First-principles data

C2/m β-Ga2O3 with 4.17% Ta-for-Ga substitution (1.6×10²¹ dopants per cm³), periodic supercell, dopant charge state q = 0, site next to 6 O, undoped r2SCAN cell parameters, site point group m, SOC not included; HSE06 on r2SCAN geometries (remark: not checked against measurements; unreliable, as the coarse k-mesh may polarize the carriers falsely); spin splitting at the top of the valence band (E_minority − E_majority) 0.000 eV; energy of the minority-spin conduction band edge relative to the majority-spin edge -0.028 eV
reaction Mo((CH3)3CN)2(N(CH3)2)2* → Mo((CH3)3CN)(N(CH3)2)2* + (CH3)3CN* on Mo(321) precovered with 5.4 CO per nm², 1.67 nm² of surface per periodic cell; rev-vdW-DF2 (remark: this method missed its lab check on clean surfaces' barriers; the barrier may be far too high, as the path may not begin at the reactant's lowest pose; the layer rearranges into a higher form than its reference, and a lower one may exist); activation barrier relative to the adsorbed reactant 0.57 eV; transition-state energy referenced to the vapor-phase reactant -2.72 eV
rutile germania (space group P42/mnm), substitutional Ru on the Ge site, total spin moment of 3 μB in the +1 charge state and 2 μB in the 0 charge state; DD-r2SCAN (remark: such values missed their lab check); vertical photoluminescence energy for electron capture at charge +1 2.79 eV; vertical optical transition energy for electron ionization at q = 0 4.29 eV; classical (Franck-Condon) emission energy for radiative hole capture at charge 0 0.71 eV; vertical valence-band-to-defect transition energy, initial charge +1 2.21 eV
amorphous ternary oxide containing indium and zinc in a mole ratio of 1 to 2, Zn atom (bonded to 5 O; 3.03 Å from the defect) at an O vacancy holding two H (charge +2; as one H on metal and a hydroxyl; the missing O was bonded to 1 In and 3 Zn; nearest metals Zn at 1.9 Å, Zn at 2.0 Å, In at 2.2 Å, Zn at 2.2 Å and Zn at 2.8 Å); r2SCAN (remark: not checked against measurements; a learned potential made the glass; without the cell's charged background, about 0.2 eV higher per unit of positive charge; with the core hole its sign may differ); initial-state Zn 1s core-level binding energy shift relative to the Zn average in the defect-free film 0.01 eV; initial-state chemical shift of the Zn 1s XPS binding energy from the same atom's defect-free value -0.02 eV
PH3 at the β-Si3N4(0001) surface with Cl and NH densities of 6.0 and 6.0 per nm², molecularly adsorbed at 0.67 per nm²; r2SCAN+rVV10; net atoms-in-molecules (Bader) charge on the adsorbate 0.01 e; adsorbate-induced shift of the vacuum level -0.12 eV
SiO2 on Si(001), added Br atom (bonded to 1 Si at 2.20 Å; 2.7 Å into the amorphous SiO2 from the interface) at a Si dangling bond (backed by three O) with added Br (charge 0; 2.9 Å into the amorphous SiO2 from the interface) in a stack; r2SCAN ΔSCF on HSE06 geometries (remark: atoms' shifts narrowly missed their lab check; one small model of the interface); Br 3d5/2 peak position in binding energy (zero at the Si VBM, one-point experimental calibration) 70.07 eV
hydroxylated (-111) face of monoclinic-phase ZrO2 bearing 4.5 bridging OH groups per square nanometer, N atom (in C4H12HfN2; bonded to 2 C and Hf, and to Zr of the surface) of the adsorbed product of the step O-H* + O-Hf(NMe2)3* → (O)2Hf(NMe2)2* + HNMe2 (earlier: Hf(NMe2)4 binds at O-H and loses NMe2 as HNMe2), coverage = 0.75/nm2; PBEsol ΔSCF on r2SCAN+rVV10 geometries (remark: its lab check passed, but had no case like this; the product may have lower forms); EB(N 1s) (adsorbate-free surface E_vac = 0, calibrated to one experimental line) 402.78 eV
InGaZnO4 (IGZO) (space group P2/m), Ga on the Zn site next to substitutional Li on the Zn site, Ga and Zn ordered in rows, charge +1, spin 1/2, about C1 symmetry, nucleus: Ga with 4 O at 1.83 to 1.88 Å, 2.65 Å from the atom with the most spin; r2SCAN on HSE06 geometries; ⁶⁹Ga quadrupolar coupling constant CQ -8.47 MHz; Voronoi spin population of the atom -0.005 electrons
zinc-blende Si0.5Ge0.5, substitutional Re on the Si site, an ordered alloy, charge 0, spin 1/2, about D2d symmetry, nucleus: Si with 4 Ge at 2.40 to 2.41 Å, 3.94 Å from the atom with the most spin, mean of 4 alike; HSE06; Voronoi spin population of the atom -0.005 electrons; s-projected spin magnetization within the atom's PAW sphere -0.001 electrons; spin-up minus spin-down p occupation in the atom's PAW sphere -0.002 electrons
the reaction IrF6* → IrF5* + F* on Si-terminated IrSi(011) (axes b < a < c) precovered with 3.8 N(CH3)2 per nm², 1.57 nm² cell; harmonic transition-state theory on RPBE//rev-vdW-DF2 (remark: the layer rearranges into a higher form than its reference, and a lower one may exist; may be too fast, as any rise to the separated fragments isn't counted); log10 of the forward rate coefficient in s⁻¹ at 200 °C 4.4; log10 of the forward rate coefficient in s⁻¹ at 300 °C 5.8; log10 of the forward rate coefficient in s⁻¹ at 400 °C 6.8
wurtzite gallium(III) nitride (space group P63mc), substitutional Os on the Ga site, charge 0, spin 1/2, about Cs symmetry, nucleus: N with 3 Ga at 1.93 to 1.96 Å and 1 Os at 1.98 Å, 1.98 Å from the atom with the most spin; HSE06; spin-up minus spin-down p occupation in the atom's PAW sphere 0.016 electrons
polar orthorhombic (Pca21) HfO2 with La on 6.25% of the cation sites and compensating vacancies on 1.56% of the O sites, clamped to the polar phase's (001) plane at -3% biaxial strain, in its own lowest orientation, one quasi-random Hf30La2O63 cell; r2SCAN+rVV10; volume per cation site 33.23 Å³; average in-plane normal stress, (σ1 + σ2)/2, tension positive -5.2 GPa
reaction Hf(NH3)CpCl3* → Hf(HCl)(NH2)CpCl2* on Hf/N-terminated HfN(100); r2SCAN+rVV10//rev-vdW-DF2 (remark: the same calculation in rev-vdW-DF2 missed its lab check; an adsorbate's ring lies on the surface, and has nearly left its metal; the barrier may be far too high, as the path may not begin at the reactant's lowest pose; a reactant or product has no intact minimum; further bonds break past the saddle); activation barrier relative to the adsorbed reactant 2.25 eV
tetragonal (P42/nmc) ZrO2 with Sc on 12.5% of the cation sites and compensating vacancies on 3.12% of the O sites, clamped to the polar phase's (001) plane at -2% biaxial strain, in its own lowest orientation, one quasi-random Zr28Sc4O62 cell; LDA (remark: not checked against measurements); computed Eg (counting any defect levels) 3.81 eV
amorphous In-Ga-Zn-O (In:Ga:Zn = 5:1:3), O atom (bonded to 1 In and 3 Zn; 2.85 Å from the defect) at an O vacancy (charge 0; the missing O was bonded to 2 In and 2 Zn; nearest metals Zn at 1.5 Å, In at 1.9 Å, In at 2.0 Å, Zn at 2.9 Å and Zn at 3.5 Å); r2SCAN (remark: not checked against measurements; a learned potential made the glass; the structure isn't a minimum in HSE06; with the core hole its sign may differ); initial-state O 1s core-level binding energy shift relative to the O average in the defect-free film -0.02 eV; initial-state chemical shift of the O 1s XPS binding energy from the same atom's defect-free value 0.14 eV
amorphous In-Ga-Zn-O (In:Ga:Zn = 4:1:1), In atom (bonded to 6 O at 2.06 to 2.26 Å), defect-free quenched configuration #5; LAK on r2SCAN geometries (remark: such values missed their lab check, which had only other elements; a learned potential made the glass); ¹¹⁵In nuclear quadrupole coupling constant (C_Q) 210 MHz
corundum (aluminum oxide), substitutional F on the O site, total spin moment of 0 μB in the +1 charge state and 1 μB in the 0 charge state; HSE06 (remark: one charge is never the lowest (negative U); from an extrapolated curve; such values missed their lab check); structural relaxation energy of the q = 0 state from the atomic positions of the q = +1 state 2.13 eV; electron–phonon coupling strength (Huang–Rhys factor) in charge state 0, from the geometry of charge state +1 40
single Cl-for-O substitution in an amorphous oxide with cation composition In:Ga:Zn = 1:1:2, averaged across sites; DD-PBE0 (remark: a learned potential made the glass; not checked against measurements; some of its traps are shallow in r2SCAN, and may ionise in a larger cell); (+/−) level's depth below the conduction band minimum -0.53 eV
amorphous In-Zn oxide (In:Zn = 2:1), 11 O atoms (those within 4 Å of the defect) at an O vacancy (charge 0; the missing O was bonded to 2 In and 1 Zn; nearest metals In at 1.5 Å, In at 1.9 Å, Zn at 2.1 Å, Zn at 3.6 Å and In at 3.6 Å); r2SCAN (remark: not checked against measurements; a learned potential made the glass; includes a lasting rearrangement of the glass); site-averaged initial-state O 1s CLBE shift relative to the same sites without the defect -0.06 eV
hexagonal lanthana, substitutional Fe on the La site, charge +1, spin 3, about Cs symmetry, nucleus: O with 5 La at 2.68 to 2.80 Å and 4 O at 2.97 to 3.02 Å, 3.31 Å from the atom with the most spin; r2SCAN on HSE06 geometries; ¹⁷O NQCC -14.1 MHz; Voronoi spin population of the atom 0.792 electrons
alpha-quartz silicon dioxide (space group P3221), substitutional B on the Si site next to substitutional Zr on the Si site, charge 0, spin 1/2, about C1 symmetry, nucleus: Zr with 5 O at 1.91 to 2.84 Å, part of the defect, 2.06 Å from the atom with the most spin; PBEsol on HSE06 geometries (remark: the isotropic part is numerically unsure by about 3 MHz; the isotropic part lacks core polarization); ⁹¹Zr Fermi contact term A_iso 2.48 MHz
baddeleyite-type hafnia, W interstitial, total spin moment of 1 μB in the +1 charge state and 0 μB in the 0 charge state; HSE06 (remark: the spin is unsure; such barriers missed their lab check, and real ones can be far lower); classical barrier to electron trapping by the defect in charge state +1, from configuration-coordinate curves 0.07 eV; Marcus electron-capture barrier, q = +1 0.05 eV
dissociation of adsorbed Al(C2H5)3Br into Al(C2H5)3* and Br* on Al-terminated ZrAl3(110) (D0₂₃ structure); r2SCAN+rVV10//rev-vdW-DF2 (remark: the same calculation in rev-vdW-DF2 missed its lab check); activation barrier relative to the adsorbed reactant 0.51 eV
surface reaction Cp_ad → cyclo[CCHCHCHCH]_ad + H_ad on RuAl(110) terminated by Al and Ru; RPBE//rev-vdW-DF2 (remark: not checked against measurements); energy change of the surface reaction, each species adsorbed on its own -0.01 eV
transition state of the gas-phase abstraction ScCp2Cl + CH3 → ScCp2 + CH3Cl, S = 1/2 pathway; ωB97X-D3(BJ); absolute value of the imaginary frequency 691 cm⁻¹; length of the extra scandium-carbon bond connecting the two reaction partners 3.82 Å; MBO of the extra Sc–C bond between the two reactants 0.17; sum of Hirshfeld charges on the atoms of the first reactant -0.03 e; sum of atomic spin populations over the first reactant 0.63
fluorinated β-Ga2O3(010), with 11.6 F per nm², ligand transfer F* + SiCl(CH3)3 → Cl* + SiF(CH3)3, which hands Cl to a top Ga atom (originally bonded to 3 F and 2 O), 1.37 nm² cell; ωB97M-V//r2SCAN+rVV10 (remark: r2SCAN+rVV10 missed its lab check on barriers; a more strongly bound state lies off this path; the surface is metastable, as it has a lower form); maximum energy climb along the path through desorption, from any state to a later one 0.95 eV
gaseous InOBr, name: bromooxoindium; binary-encounter-Bethe (BEB) theory on G0W0 levels//ωB97X-D3(BJ) (remark: not checked against measurements); electron collisional ionisation rate coefficient in a Maxwellian plasma with kT_e = 2 eV 3.2e-16 m³/s; electron collisional ionisation rate coefficient in a Maxwellian plasma with kT_e = 3 eV 2.5e-15 m³/s; electron collisional ionisation rate coefficient in a Maxwellian plasma with kT_e = 5 eV 1.5e-14 m³/s; electron collisional ionisation rate coefficient in a Maxwellian plasma with kT_e = 10 eV 7.5e-14 m³/s
C (carbon) (space group Fd-3m), substitutional Y dopant, charge +2, spin 3/2, about C3v symmetry, nucleus: C with 3 C at 1.50 Å and 1 Y at 2.05 Å, 3.13 Å from the atom with the most spin; PBEsol on HSE06 geometries (remark: the ground state is unsure); A_iso(¹³C) 5.30 MHz; b(¹³C) (where A∥ = a + 2b) 8.38 MHz; Voronoi spin population of the atom 0.215 electrons
Sn substituting for Ga near the a-HfO2/a-InGaZnO4 interface, at a depth of 1.2 Å in amorphous InGaZnO4 from interface 1; HISS (remark: one site in one model; shallow levels aren't counted; includes a wider rearrangement of the stack); only stable charge state within the gap of amorphous InGaZnO4 1 e
the reaction SiCl2CH3* → SiClCH3* + Cl* on Si-terminated Mo5Si3(110); RPBE//rev-vdW-DF2; activation barrier relative to the adsorbed reactant 0.16 eV
the gas-phase ion-pair formation e⁻ + RhCp(vtms)(CO) → RhCp(vtms)⁻ (rearranged) + CO⁺ + e⁻, vtms: vinyltrimethylsilane; B2GP-PLYP-D3(BJ)//ωB97X-D3(BJ) (remark: not checked against measurements); thermodynamic energy threshold E_thr at 0 K 15.06 eV
ZrSiO4 (space group I41/amd), La on Zr's site; HSE06 (remark: a lower state may be missing; a further charge may be stable; not checked against measurements); highest stable charge state 1 e; lowest stable charge state -1 e